Q: What does r2SCAN+rVV10 give for the (001) surface of Ba5Nb2O9(O2) in C2/c?
A: The CBM depth below vacuum (semi-local functional) is -0.05 eV and the depth of the valence band maximum below the vacuum level in semilocal DFT is 3.10 eV.

Q: What does r²SCAN give for the (100) surface of Ca2GeO4 in Pnma?
A: The CBM depth below vacuum (semi-local functional) is 0.55 eV and the depth of the valence band maximum below the vacuum level in semilocal DFT is 4.88 eV.

Q: What does r2SCAN+rVV10 give for GeInTe$_{3}$(0001) surface in P$\bar{3}$1m, No. 162?
A: The CBM depth below vacuum (semi-local functional) is 4.81 eV and the depth of the valence band maximum below the vacuum level in semilocal DFT is 5.20 eV.

Q: What does r²SCAN give for Ho$_{3}$O$_{6}$Sc(21$\bar{3}$4) surface in R$\bar{3}$, No. 148 (remark: 4f levels left out)?
A: The CBM depth below vacuum (semi-local functional) is 0.56 eV and the depth of the valence band maximum below the vacuum level in semilocal DFT is 5.63 eV.

Task: estimate the r2SCAN+rVV10 result for AsPSnZn(110) surface in I2$_{1}$2$_{1}$2$_{1}$, No. 24.
Answer: CBM depth below vacuum (semi-local functional) 4.38 eV and depth of the valence band maximum below the vacuum level in semilocal DFT 5.17 eV

Q: What does r2SCAN+rVV10 give for BaCu$_{2}$GeS$_{4}$(10$\bar{1}$2) surface in P3$_{1}$21, No. 152 (remark: about 0.3 eV less on a face of like energy)?
A: The CBM depth below vacuum (semi-local functional) is 3.43 eV and the depth of the valence band maximum below the vacuum level in semilocal DFT is 4.92 eV.

Task: estimate the r2SCAN+rVV10 result for Al$_{2}$GaP$_{3}$(010) surface in Cc, No. 9.
Answer: CBM depth below vacuum (semi-local functional) 3.95 eV and depth of the valence band maximum below the vacuum level in semilocal DFT 5.81 eV

Task: estimate the r²SCAN result for praseodymium oxytelluride(001) surface in I4/mmm, No. 139 (remark: about 1.8 eV less on a face of like energy; 4f levels left out).
Answer: CBM depth below vacuum (semi-local functional) 4.12 eV and depth of the valence band maximum below the vacuum level in semilocal DFT 6.17 eV